{"compound": "Al2SbAs", "space_group": "Pmn2_1", "method": "r²SCAN+rVV10", "theoretical band gap [eV]": 1.07}
{"compound": "Li4Pr4OsMo7O32", "space_group": "P1", "method": "r²SCANh", "density [g/cm³]": 5.33, "energy above competing phases [meV/atom]": 39}
{"compound": "Nd12Pt7In", "space_group": "I4/mcm", "system": "interstitial H atom (H_i)", "method": "DFT-r2SCAN", "remark": "4f moments left out", "binding energy of one added H atom [eV]": 0.51, "volume that one added H atom takes up [Å³]": 0.9, "change of the cell's net moment with one H atom added [μB]": 0.00}
{"compound": "ZnP2O6", "space_group": "C2/c", "method": "DFT-HSE06", "energy of formation [eV per atom]": -2.14, "lab value": "ZnP2O6 (phase not stated): formation enthalpy = -497.9 kcal/mol (single crystal, 298.15 K)"}
{"compound": "CuSc5O8", "space_group": "F-43m", "system": "(100) facet", "method": "DFT-r2SCAN", "remark": "may be polar", "surface energy [J/m²]": 0.90}
{"compound": "SnTeO4F2", "space_group": "P2_1/c", "method": "r²SCAN+rVV10", "energy of formation [eV per atom]": -1.68}
{"compound": "olivine lithium iron arsenate", "space_group": "Pnma", "method": "r²SCAN+U", "energy of formation [eV per atom]": -1.79}
{"compound": "Pb2Cu2S2F3", "space_group": "P4/nmm", "method": "DFT-r2SCAN", "volume [Å³ per atom]": 17.4}
{"compound": "HfZrSe4", "space_group": "Pmc2_1", "method": "r²SCAN+rVV10", "shear modulus [GPa]": 21, "Young's modulus [GPa]": 51}
{"compound": "Cu3Pt2Ta2O12", "space_group": "Pn-3", "method": "r²SCAN+U", "energy of formation [eV per atom]": -1.64}
{"compound": "Cu6AuO8", "space_group": "Immm", "system": "(100) facet", "method": "DFT-r2SCAN", "work function [eV]": 5.11}
{"compound": "Zr2Se", "space_group": "Pnnm", "method": "r²SCAN+rVV10", "shear modulus [GPa]": 62, "Young's modulus [GPa]": 161}
{"compound": "Ga2AlSe3", "space_group": "P-31m", "system": "compare: mixture", "method": "LDA against the same mixture relaxed again", "energy in LDA above the mixture of its competing phases [meV per atom]": 49}
{"compound": "LiCaZnAlO4", "space_group": "I-4", "method": "DFT-r2SCAN", "theoretical least direct gap [eV]": 4.15}
{"compound": "lithium borocarbide (LiBC)", "space_group": "P6_3/mmc", "method": "the study of doping limits (r²SCAN+rVV10, against HSE06's band edges)", "p-type doping limit above the valence-band top [eV]": -0.66, "n-type doping limit below the conduction-band bottom [eV]": -1.05}
{"compound": "Sn2GeO6", "space_group": "P42/mnm", "system": "gap: HSE06, wavelength: 589, thickness: 500", "method": "DFT-r2SCAN", "theoretical Kane energy of the transition across the least direct gap [eV]": 0.00}
{"compound": "Be2MnN2", "space_group": "P-3m1", "method": "DFT-r2SCAN", "net moment [μB per atom]": 0.00}
{"compound": "Hf2TiO6", "space_group": "C2/c", "system": "(31-1) facet", "method": "r²SCAN+U", "ionization potential [eV]": 7.16}
{"compound": "(C2H6)(S12)", "space_group": "R-3m", "method": "r²SCAN+rVV10", "net moment [μB per atom]": 0.00}
{"compound": "GaAlSb2", "space_group": "P-4m2", "method": "an optimally tuned hybrid (PBE-based, with a spin-orbit correction)", "theoretical excess of the least direct gap over the band gap, by the optimally tuned hybrid [eV]": 0.16}
{"compound": "Al16Hf7PO39N", "space_group": "P1", "method": "r²SCAN0", "density [g/cm³]": 5.64}
{"compound": "GaAlO3", "space_group": "Pnma", "method": "r²SCAN+rVV10", "net moment [μB per atom]": 0.00}
{"compound": "Ba2YReO6", "space_group": "Fm-3m", "method": "DFT-r2SCAN", "density [g/cm³]": 7.28, "energy above competing phases [meV/atom]": -24, "cohesive energy [eV/atom]": 6.20, "states at Fermi level [per eV per atom]": 0.40}
{"compound": "indium disilicate (In2Si2O7)", "space_group": "C2/m", "method": "DD-r²SCANH with spin-orbit coupling", "theoretical band gap [eV]": 6.38}